DFT results

According to LDA, chalcopyrite ZnSiAs2 (#122) (biaxially strained by -2% in the (001) plane) has a calculated Eg^dir of 1.171 eV. In the lab, unstrained ZnSiAs2 (chalcopyrite, I-42d) shows a smallest direct gap of 2.12 eV (300 K, A transition, pseudodirect material).
According to LDA, Li2ZrF6 (#162) has a calculated Eg^dir of 6.907 eV.